DFT results

Q: What does rev-vdW-DF2 give for Al₂TeSeS₃ in Cm, No. 8 (remark: doubtful: the cell and its end members may not have kept one structure)?
A: The energy of mixing ΔE_mix (reference states: Al₂Te₂S₃ and Al₂Se₂S₃, both in space group C2/m) is -4.151 meV atom⁻¹.